- Fd-3m ScNi2(111) on R-3c Ga2O3(0001): r2SCAN+rVV10 with HSE06 band edges (remark: this method failed a lab check: a barrier's change between two metals on one substrate) Schottky barrier to the conduction band 0.491 eV, Schottky barrier to the valence band 4.14 eV
- cubic MgAl<sub>2</sub>O<sub>4</sub>(110) contacted by tetragonal FePt(001): r2SCAN+rVV10 with HSE06 band edges (remark: this method failed a lab check: a barrier's change between two metals on one substrate) Schottky barrier to the conduction band 2.69 eV, Schottky barrier to the valence band 4.58 eV
- zircon-type GdVO<sub>4</sub>(110) contacted by fcc Au(111): r2SCAN+rVV10 with HSE06 band edges (remark: this method failed a lab check: a barrier's change between two metals on one substrate; 4f levels left out) Schottky barrier to the conduction band 0.683 eV, Schottky barrier to the valence band 3.78 eV
- Al on BP(110): r2SCAN with HSE06 band edges (remark: this method failed a lab check: a barrier's change between two contacts on one III–V crystal; this method failed a lab check: a barrier's change between two nitrides or other such compounds on Si or Ge) Schottky barrier to the conduction band 1.50 eV, Schottky barrier to the valence band 0.445 eV
- V(110) on NaTaO3(001) (orthorhombic perovskite structure): r2SCAN+rVV10 with HSE06 band edges Schottky barrier to the conduction band 0.144 eV
- cubic ZnS(110) contacted by cubic Ca(110): r2SCAN+rVV10 with HSE06 band edges (remark: this method failed a lab check: a barrier's change between two metals on one substrate) Schottky barrier to the conduction band 1.07 eV, Schottky barrier to the valence band 2.33 eV
- cubic SrTiO<sub>3</sub>(110) contacted by cubic RhSi(110): r2SCAN+rVV10 with HSE06 band edges (remark: this method failed a lab check: a barrier's change between two metals on one substrate) Schottky barrier to the conduction band 0.0806 eV, Schottky barrier to the valence band 3.25 eV
- P63/mmc Co(0001) on Pnma SrCO3(100): r2SCAN+rVV10 with HSE06 band edges (remark: this method failed a lab check: a barrier's change between two metals on one substrate) Schottky barrier to the conduction band 2.71 eV, Schottky barrier to the valence band 3.70 eV
- orthorhombic CaSO<sub>4</sub>(010) contacted by orthorhombic Y<sub>4</sub>C<sub>5</sub>(110): r2SCAN+rVV10 with HSE06 band edges (remark: this method failed a lab check: a barrier's change between two metals on one substrate) Schottky barrier to the conduction band 2.54 eV, Schottky barrier to the valence band 5.67 eV
- Pm-3m Ti3AlC(100) on Fm-3m MgO(100): r2SCAN+rVV10 with HSE06 band edges (remark: this method failed a lab check: a barrier's change between two metals on one substrate) Schottky barrier to the conduction band 2.19 eV, Schottky barrier to the valence band 4.51 eV
- rock-salt MgO(100) contacted by cubic HfN(100), lattice match 2: r2SCAN+rVV10 with HSE06 band edges (remark: this method failed a lab check: a barrier's change between two metals on one substrate) Schottky barrier to the conduction band 1.67 eV, Schottky barrier to the valence band 5.02 eV
- interface between Y<sub>3</sub>Si<sub>5</sub> and Ga<sub>2</sub>AsSb(110): r2SCAN with HSE06 band edges (remark: this method failed a lab check: a barrier's change between two contacts on one III–V crystal; this method failed a lab check: a barrier's change between two nitrides or other such compounds on Si or Ge) Schottky barrier to the conduction band 0.0717 eV, Schottky barrier to the valence band 0.340 eV